First-principles data

r2SCAN on HSE06 geometries predicts that the complex formed by oxygen-site chlorine and the aluminum vacancy in corundum (aluminum(III) oxide) (charge +1, spin 1/2, about C1 symmetry) (remark: the ground state is unsure) has a total spin population on the Al atoms of 0.00 electrons, a total spin population on the Cl atoms of 0.18 electrons and a total spin population on the O atoms of 0.82 electrons.
HSE06 gives aluminum-site arsenic in aluminium nitride (charge +1, spin 1/2, about Cs symmetry) (remark: this charge is never the stable one) a total spin population on the Al atoms of 0.08 electrons, a total spin population on the As atoms of 0.20 electrons and a total spin population on the N atoms of 0.72 electrons.
DD-PBE0 on HSE06 geometries gives Al on Si's site next to N on Si's site in diamond cubic Si in Fd-3m (charge -1, spin 1/2, about Cs symmetry) a total spin population on the Al atoms of 0.01 electrons, a total spin population on the N atoms of 0.08 electrons and a total spin population on the Si atoms of 0.91 electrons.